DFT results

Ti3B2N2 [#166] was studied in PBE, where its formation energy equals -1.41 eV atom⁻¹.
Lu2CSe [#194] was studied in r²SCAN+rVV10, where its magnetic moment equals 0.00 Bohr magnetons per atom.